DFT results

hexagonal zirconium molybdenum nitride (ZrMoN2) in P-6m2, no. 187; PET-OMat-S (machine-learned potential); enthalpy of formation: -0.96 eV/atom